Computed values

YNi$_{3}$CuAl (P2/m, no. 10)
functional: DFT (r2SCAN)
size of the change of volume for each H atom added: 2.9 Å³

GdPdIn (P$\bar{6}$2m, no. 189)
functional: DFT (r2SCAN)
size of the change of volume for each H atom added: 1.9 Å³